## hydroxylated m-HfO2(-111) (2.3 terminal OH nm⁻², 2.3 bridging OH nm⁻²), reaction O-H* + V(NMe2)4 → O-V(NMe2)3* + HNMe2 (first ligand exchange), 1.31 nm² cell
r2SCAN+rVV10 results
Bader charge of the reacting O atom at the transition state: -1.32 e
Bader charge of the reacting H atom at the transition state: 0.55 e
Bader charge of the reacting V atom at the transition state: 1.88 e
Bader charge of the reacting N atom at the transition state: -1.19 e